First-principles data

VSeTe, sheet by DFT-r2SCAN (remark: doubtful) -> WF 4.9 eV
Hf₂TiSe₆, two-dimensional (2D) nanosheet, uniaxial ε = +1% along the shortest lattice translation by DFT-PBEsol -> WF 5.3 eV
tantalum diselenide, two-dimensional (2D) nanosheet by DFT-r2SCAN -> WF 5.5 eV
GeGa₂Te₄, two-dimensional (2D) nanosheet by DFT-PBE (remark: doubtful) -> WF 4.9 eV
titanium(III) oxychloride, two-dimensional (2D) nanosheet, biaxial in-plane strain ε = -1.2% by DFT-PBEsol -> WF 5.2 eV
CrNbTe₄, two-dimensional (2D) nanosheet, biaxial in-plane strain ε = +4% by DFT-PBEsol -> WF 4.9 eV
MnFeP₂Te₆, two-dimensional (2D) nanosheet by DFT-HSE06 (remark: doubtful: this k-mesh is coarse for a metal) -> WF 5.0 eV
yttrium monochloride, two-dimensional (2D) nanosheet, biaxial in-plane strain ε = -1.2% by DFT-PBE -> WF 4.9 eV
MnPS3, sheet by optB86b-vdW (remark: not the ground state) -> WF 5.2 eV
titanium diselenide, two-dimensional (2D) nanosheet by DFT-HSE06 (remark: doubtful: this k-mesh is coarse for a metal) -> WF 5.1 eV
NbWSe₃S, two-dimensional (2D) nanosheet, biaxial in-plane strain ε = +0.8% by DFT-PBEsol -> WF 5.6 eV
TiSSe, two-dimensional (2D) nanosheet by DFT-r2SCAN (remark: doubtful) -> WF 5.5 eV
VSSe, sheet by DFT-PBEsol (remark: doubtful) -> WF 5.5 eV
ZrMoP₂Cl₂, two-dimensional (2D) nanosheet by DFT (LDA) (remark: doubtful) -> WF 5.3 eV
SnCuO₂, two-dimensional (2D) nanosheet, in-plane uniaxial ε = +4.5%, ⊥ shortest lattice translation by DFT-PBEsol (remark: doubtful) -> WF 5.3 eV
TaWSe₄, two-dimensional (2D) nanosheet by RPBE -> WF 5.2 eV
copper(II) telluride, two-dimensional (2D) nanosheet by DFT-PBEsol -> WF 4.4 eV
TiSnSe₄, two-dimensional (2D) nanosheet by DFT-r2SCAN -> WF 5.9 eV
MoReS4, sheet, +0.8% biaxial strain in its plane by DFT-PBE -> WF 4.5 eV
BiVTe3, sheet by DFT-PBE (remark: doubtful) -> WF 4.3 eV
Hf₃TaS₃Se₅, two-dimensional (2D) nanosheet, biaxial in-plane strain ε = +0.5% by DFT-r2SCAN -> WF 5.1 eV
SnReS₄, two-dimensional (2D) nanosheet by WC -> WF 5.5 eV
NaGaTe₂, two-dimensional (2D) nanosheet by PBE+SOC (remark: doubtful) -> WF 5.3 eV
ferrous iodide, two-dimensional (2D) nanosheet, biaxial in-plane strain ε = +2.4% by PW91 -> WF 5.1 eV